First-principles data

Within GFN1-xTB (tight binding), the tin silicide Sn3Si5 [R3m] (+2.4% biaxial strain in the (0001) plane) is found to have a cell volume per atom of 26.6 Å^3/atom.